Calculated properties

crystal  symmetry  method  net magnetic moment [μB/atom]
Pb27PdTi2O33  P1  r2SCAN+rVV10  0.00